Computed values

According to HSE12s, Zr3TiS8 [R-3m] has a calculated band gap of 1.4 eV. According to HSE12s, ScHfP2 [R-3m] has a calculated band gap of 0.0 eV. At the DFT-HSE06 level, the (010) surface of Ba6O5F [C2/m] (11.6 Å film) shows a calculated band gap of 0.0 eV. According to N12, the (10-11) surface of Ca4S3 [R-3m] (3.4 Å film) has a calculated band gap of 0.0 eV. According to DFT-PBEsol, the (001) facet of Pt2Pd5 [C2/m] (12.2 Å film) has a calculated band gap of 0.0 eV. According to rev-vdW-DF2, the (11-20) surface of Sc2CS [P63/mmc] (8.5 Å film) has a calculated band gap of 0.3 eV. According to HSE03, Yb2GdIn3 [P-3m1] has a calculated band gap of 0.0 eV. According to DFT-PBEsol, the (11-20) surface of Y2CN2O2 [P-3m1] (9.2 Å film) has a calculated band gap of 3.2 eV. According to MVS, the (110) facet of Zr4CN3 [P4/mmm] (4.6 Å film) has a calculated band gap of 0.0 eV. According to DFT-HSE06, TiCr2Te6 [C2/m] has a calculated band gap of 0.0 eV. At the HISS level, the (010) facet of K2Li3Br5 [C2/m] (6.3 Å film) shows a calculated band gap of 5.4 eV. At the vdW-DF-cx level, Co2Zn2SnGe [Amm2] shows a calculated band gap of 0.0 eV. At the HISS level, the (010) surface of Sr5Ca [Pmmn] (18.7 Å film) shows a calculated band gap of 0.0 eV. At the HISS level, TlAt [Fm-3m] shows a calculated band gap of 2.4 eV. According to DFT-HSE06, the (110) facet of TiTaMo2 [P4mm] (8.9 Å film) has a calculated band gap of 0.0 eV. At the DFT-HSE06 level, the (010) facet of AgCu2AuSn2 [Cmcm] (18.9 Å film) shows a calculated band gap of 0.0 eV. According to DFT-HSE06, a slab cut parallel to the (11-20) plane of In2AuCoSb2 (about 9 Å thick (on the ordered crystal's own axes)) has a calculated band gap of 0.0 eV. According to AM05, the (10-11) facet of Ni2Se3 [R-3c] (10.0 Å film) has a calculated band gap of 0.0 eV. At the DFT-PBEsol level, the (110) surface of AgAu3Sn [C2/c] (9.1 Å film) shows a calculated band gap of 0.0 eV. At the vdW-DF-C09 level, the (001) surface of Pt2Ni [I41/amd] (17.1 Å film) shows a calculated band gap of 0.0 eV. According to DFT-HSE06, the (100) surface of Cu2InAlSe4 [I-42m] (11.3 Å film) has a calculated band gap of 1.3 eV. At the DFT (LDA) level, a 2D form of 3R-Lu2CCl2 (1 layer) shows a calculated band gap of 0.8 eV. According to rev-vdW-DF2, MoPt2 [Immm] has a calculated band gap of 0.0 eV. According to HSE06+D3, a 2D form of In2SeS [P63mc] (2 layers) has a calculated band gap of 2.1 eV.